With r²SCAN, we obtain for LaMg2ScO5 in No. 63 a magnetic moment per atom of 0.00 μB/atom.
With r2SCAN0, we obtain for MgBe2O3 in No. 36 a magnetic moment per atom of 0.00 μB/atom.
Calculations on MgCd2WO6 in No. 146 with HSEsol yield a magnetic moment per atom of 0.00 μB/atom.
With r2SCAN+U, we obtain for KCuCoF7 in No. 4 a magnetic moment per atom of 0.20 μB/atom.